Calculated properties

Within PBEsol, Al3 P1 Sb2 (P3m1, #156) is found to have a volume per atom of 26.1 Å³ per atom.